Calculated properties

clean Al(111) surface after addition of 29.0 H/nm², recoil ejection of Al from the surface, kick along the outward normal to the Al atom, which has 6 Al-H and 1 Al-Al bonds to the surface and lies 1.93 Å below the highest atom, 0.83 nm² cell at 0 K, one trajectory after a recoil of 6.317 eV, the departing fragment being the kicked atoms with any ligands that hung on them, less any that have broken away | r2SCAN molecular dynamics | greatest force pulling the departing fragment back 3.29 eV/Å | rise of the departing fragment at the greatest force 0.53 Å